DFT results

1. ZrCuAl(11$\bar{2}$0) surface (P$\bar{6}$m2), 8.4 Å film: PBEsol work function φ 4.29 eV
2. L21 MnRu$_2$Sn(110) surface, 6.5 Å film: r2SCAN+rVV10 (remark: not the ground state) work function φ 4.47 eV
3. CoCuSnBi(11$\bar{2}$0) surface (P3m1), 4.1 Å film: HSE12 work function φ 4.44 eV
4. Pt8Ag (P-31m), (0001) surface, 13.6 Å film: r2SCAN+rVV10 work function φ 5.80 eV
5. SrNiSi3 (I4mm), (100) surface, 6.2 Å film: MGGAC work function φ 3.87 eV
6. SrPtAs, thin film exposing the (11$\bar{2}$0) face, about 11 Å thick (on the ordered crystal's own axes), with Na for the outermost Sr: HISS+SOC work function φ 4.48 eV
7. TiCo(001) surface (Cmcm), 4.0 Å film: HSE06 work function φ 4.04 eV
8. Au2ZnGa2 (P-3m1), (0001) surface, 10.5 Å film: r2SCAN (remark: doubtful: the k-mesh, or the interpolation on it, may be too coarse) work function φ 4.64 eV
9. Sr$_2$CaAu(010) surface (Pnma), 10.3 Å film: r2SCAN work function φ 2.58 eV
10. Ru$_2$AuAl$_3$, thin film exposing the (110) face, about 11 Å thick (on the ordered crystal's own axes), with In for the outermost Al: r2SCAN work function φ 4.31 eV
11. WIr$_2$Ga, thin film exposing the (110) face, about 10 Å thick, with Sn for the outermost Ga: vdW-DF2 work function φ 4.71 eV
12. Nb4N5 (I4/m), (100) surface, 3.4 Å film: HSE06 work function φ 3.03 eV
13. vanadium diboride, thin film exposing the (10$\bar{1}$1) face, about 8 Å thick: mBEEF work function φ 4.67 eV
14. TiBi4 (C2/c), (001) surface, 4.5 Å film: HISS work function φ 4.11 eV
15. rock-salt YS (Fm-3m), (001) surface, 10.9 Å film: mBEEF work function φ 2.42 eV
16. Mn$_2$Ge(001) surface (I4/mmm), 12.3 Å film: LDA work function φ 3.73 eV